Simulation summary

According to r²SCAN, Hf2VAuN (space group P4/mmm) has an absolute value of the spin moment μS at the V site (SOC included) of 1.55 μ_B.

According to r2SCAN+U+rVV10, Tl2Co3F8 (space group C2/m) has an absolute value of the spin moment μS at the Co site (SOC included) of 2.63 μ_B and a net spin moment with SOC of 9.00 μB per formula unit.

According to r²SCAN, EuIrSi3 (space group I4mm) has an absolute value of the spin moment μS at the Eu site (SOC included) of 6.62 μ_B.

According to r²SCAN, Ti8VBi2 (space group C2/m) has an absolute value of the spin moment μS at the V site (SOC included) of 0.88 μ_B.

According to r²SCAN, NiIrPt6 (space group I4/mmm) has an absolute value of the spin moment μS at the Ni site (SOC included) of 1.07 μ_B, an absolute value of the spin moment μS at the Ir site (SOC included) of 0.39 μ_B, an absolute value of the spin moment μS at the Pt site (SOC included) of 0.15 μ_B and a net spin moment with SOC of 2.25 μB per formula unit.

At the r²SCAN level, Gd3SbO3 (space group C2/m) shows an absolute value of the spin moment μS at the Gd site (SOC included) of 6.81 μ_B.

At the r²SCAN level, EuSn(AsO4)2 (space group C2/m) shows an absolute value of the spin moment μS at the Eu site (SOC included) of 6.63 μ_B.

According to r2SCAN+U, La3PuO4Cl4 (space group Pmm2) has an absolute value of the spin moment μS at the Pu site (SOC included) of 4.24 μ_B and a net spin moment with SOC of 4.84 μB per formula unit.

At the r2SCAN+rVV10 level, RaAm2Si2S8 (space group Cc) shows an absolute value of the spin moment μS at the Am site (SOC included) of 5.66 μ_B and a net spin moment with SOC of 11.68 μB per formula unit.

According to r²SCAN, Mg6RuTe2 (space group P-62m) has an absolute value of the spin moment μS at the Ru site (SOC included) of 0.29 μ_B and a net spin moment with SOC of 0.14 μB per formula unit.

According to r2SCAN+rVV10, Cs2UNpS4 (space group P2/m) has an absolute value of the spin moment μS at the U site (SOC included) of 2.36 μ_B and an absolute value of the spin moment μS at the Np site (SOC included) of 3.51 μ_B.

At the r2SCAN+U level, CaBiCrO5 (space group P2_1/c) shows an absolute value of the spin moment μS at the Cr site (SOC included) of 0.78 μ_B and a net spin moment with SOC of 1.00 μB per formula unit.

According to r²SCAN, PbCu2TeO6 (space group P1) has an absolute value of the spin moment μS at the Cu site (SOC included) of 0.59 μ_B.

At the r²SCAN level, CaAlTeO6 (space group P-31c) shows an absolute value of the spin moment μS at the O site (SOC included) of 0.15 μ_B and a net spin moment with SOC of 1.00 μB per formula unit.

According to r²SCAN, Na3CrNp3S8 (space group R-3m) has an absolute value of the spin moment μS at the Cr site (SOC included) of 2.96 μ_B, an absolute value of the spin moment μS at the Np site (SOC included) of 3.25 μ_B and a net spin moment with SOC of 13.60 μB per formula unit.

At the r²SCAN level, Au4Sn5Bi (space group Immm) shows an absolute value of the spin moment μS at the Bi site (SOC included) of 0.00 μ_B.